Calculated properties

When Si_C near the 4H-SiC(11-20)/SiO2 interface (0.3 Å into the 4H-SiC from interface 2, at a site bonded to 1 O + 3 Si) is calculated with HSE06 (remark: one site in one model; this method missed its lab check; includes rebonding), the vertical (+1 → 0) level relative to the valence band maximum of 4H-SiC is 2.27 eV, the lattice relaxation energy following the vertical +1 → 0 transition is 0.98 eV, the vertical (0 → +1) level relative to the valence band maximum of 4H-SiC is 0.34 eV, the lattice relaxation energy following the vertical 0 → +1 transition is 0.95 eV and the ΔQ (+1/0) is 2.5 amu^½ Å.